Calculated properties

r²SCAN predicts that BaHTeI in P63mc has a bulk modulus of 13 GPa. MACE-MPA-0 (machine-learned potential) predicts that ordered Cd0.5Hg0.5S in P4/mmm has a bulk modulus of 68 GPa. MACE-MPA-0 (machine-learned potential) predicts that Pb3MgSe4 in I4/mmm has a bulk modulus of 46 GPa. MACE-MPA-0 (machine-learned potential) gives ScPtAgAl in F-43m a bulk modulus of 122 GPa.